Calculated properties

crystal  system  method  remark  log10 of the desorption rate constant in s⁻¹ (200 °C)  log10 of the desorption rate constant in s⁻¹ (300 °C)  log10 of the desorption rate constant in s⁻¹ (400 °C)
Ni(CH2CHCH2)2(ads) on NiSi2(111) with Si termination  -  detailed balance with unit sticking on RPBE//rev-vdW-DF2  the same calculation in rev-vdW-DF2 missed its lab check on binding energies  2.7  5.3  7.2
CH2NH on Rh(111)  -  detailed balance with unit sticking on r²SCAN+rVV10//rev-vdW-DF2  the same calculation in rev-vdW-DF2 missed its lab check on binding energies; the slab's lower magnetic state isn't used  -2.4  1.1  3.5
SiH3Cl adsorbed on tetragonal MoSi2(110) with mixed Mo/Si termination  -  detailed balance with unit sticking on r²SCAN+rVV10//rev-vdW-DF2  the same calculation in rev-vdW-DF2 missed its lab check on binding energies  -0.6  2.4  4.4
Rh(CH2CHCH2)3 on Al/Rh-terminated RhAl(110)  -  detailed balance with unit sticking on optB88-vdW//rev-vdW-DF2  the same calculation in rev-vdW-DF2 missed its lab check on binding energies  9.2  10.5  11.5
HMe-amd adsorbed on Co/Si-terminated CoSi(100)  HMe-amd: N,N'-dimethylacetamidine  detailed balance with unit sticking on optB88-vdW//rev-vdW-DF2  the same calculation in rev-vdW-DF2 missed its lab check on binding energies  0.0  3.4  5.7
CH3NCCH2(ads) on CoSi2(111) with Si termination  -  detailed balance with unit sticking on optB88-vdW//rev-vdW-DF2  the same calculation in rev-vdW-DF2 missed its lab check on binding energies  -4.8  -0.7  2.1
AlCl on Al/Ir-terminated IrAl(110)  -  detailed balance with unit sticking on r²SCAN+rVV10//rev-vdW-DF2  the same calculation in rev-vdW-DF2 missed its lab check on binding energies  -25.1  -17.9  -13.0
Al(CH3CH(CH2)CH3)2(CH3) adsorbed on Al-terminated Al3Ta(110)  -  detailed balance with unit sticking on rev-vdW-DF2  this method missed its lab check on binding energies; a bond is so stretched that an adsorbate may be little more than its pieces  4.3  6.9  8.8
C6H6 on Ni(111)  -  detailed balance with unit sticking on r²SCAN+rVV10//rev-vdW-DF2  the same calculation in rev-vdW-DF2 missed its lab check on binding energies  -3.1  0.4  2.8
cyclic CH2CH2CH2CHCH adsorbed on Si-terminated TaSi2(10-12)  -  detailed balance with unit sticking on r²SCAN+rVV10//rev-vdW-DF2  the same calculation in rev-vdW-DF2 missed its lab check on binding energies  5.3  7.5  9.0
AlBr on Mo(110)  -  detailed balance with unit sticking on r²SCAN+rVV10//rev-vdW-DF2  the same calculation in rev-vdW-DF2 missed its lab check on binding energies; some starts fell apart, so it may be short-lived  -17.7  -11.9  -7.8
RuO3 on Ru(0001)  -  detailed balance with unit sticking on optB88-vdW//rev-vdW-DF2  the same calculation in rev-vdW-DF2 missed its lab check on binding energies  -32.8  -23.9  -17.7
AlH3(N(CH3)3) adsorbed on W(110)  -  detailed balance with unit sticking on rev-vdW-DF2  this method missed its lab check on binding energies  -22.2  -15.3  -10.5
SiHBr3/C54-TiSi2(131) (Si/Ti-terminated, axis convention a < b < c)  -  detailed balance with unit sticking on rev-vdW-DF2  this method missed its lab check on binding energies; some starts fell apart, so it may be short-lived  3.9  6.0  7.5
surface-bound SiI4 on (210)-oriented TiSi (silicon termination, axial lengths b < c < a)  -  detailed balance with unit sticking on RPBE//rev-vdW-DF2  the same calculation in rev-vdW-DF2 missed its lab check on binding energies; an adsorbate has partly split; some starts fell apart, so it may be short-lived  8.4  9.7  10.6
Ir(acac)(CO)2 adsorbed on Ir(211)  acac: acetylacetonate  detailed balance with unit sticking on RPBE//rev-vdW-DF2  the same calculation in rev-vdW-DF2 missed its lab check on binding energies  -2.7  0.9  3.4